Calculated properties

SrAu2Zn2 (space group #67), silver substituting for zinc (4-fold site), 1 in 12 by MACE-MPA-0 (machine-learned potential) → energy of substitution 0.31 eV